Simulation summary

| formula | symmetry | theory | result |
|---|---|---|---|
| Al3VO6 | R-3 | r2SCAN+U | shear modulus 119 GPa; E-modulus 309 GPa |
| Na3Ta3W8N16 | R-3m | r2SCAN+rVV10 | heat of formation -0.75 eV atom⁻¹ |
| MgZnGaS3Cl | P21/m | HSE06 | atomic volume 22.4 Å^3/atom |
| BaRh4Si3 | P4/mmm | r2SCAN | atomic volume 18.1 Å^3/atom |
| Mn3CoSi4 | R3 | r2SCAN | atomic volume 11.5 Å^3/atom |
| CdSeS | P213 | G0W0 with spin-orbit coupling | calculated energy band gap 1.98 eV |
| NdBi15SbOSe10 | Pm | r2SCAN+rVV10 | heat of formation -0.48 eV atom⁻¹ |
| Nb2O3(SO4)2 | R32 | HSE06 | calculated minimum direct energy gap 3.76 eV; calculated band gap with SOC 3.74 eV |